Computed values

BaAu2Zn [R-3m] by r²SCAN (remark: metallic, and in good metals electrons carry most of the heat) → bulk over shear modulus 2.56, longitudinal sound speed 2.99 km/s, transverse sound speed 1.51 km/s, mean sound speed 1.70 km/s, Debye temperature 172 K, minimum lattice thermal conductivity 0.39 W/(m K)
CaBi$_2$S$_2$F$_4$ [I4/mmm, No. 139] by r²SCAN → mean Bader basin volume (Ca) 11.4 Å³, mean Bader basin volume (Bi) 18.2 Å³, mean Bader basin volume (S) 23.3 Å³, mean Bader basin volume (F) 13.4 Å³
BaSb$_2$O$_6$ [P$\bar{3}$1m, No. 162] by GW (G0W0@r2SCAN) → calculated band gap 5.65 eV
LaY5In3 [P63/mcm] by r²SCAN → shear modulus 30.4 GPa, Young's modulus 76.6 GPa, Poisson ratio 0.26, density 5.90 g/cm³, hydrostatic bulk modulus 52.9 GPa, universal anisotropy index 0.39